{"compound": "bis(hexafluoroacetylacetonato)copper adsorbed on α-cristobalite SiO2(101) with 4.9 single silanols per nm²", "system": "molecular adsorbate, areal density 0.61 nm⁻²", "method": "rev-vdW-DF2//r2SCAN+rVV10", "remark": "the same calculation in r2SCAN+rVV10 missed its lab check", "adsorption energy (negative if bound) [eV]": -0.99}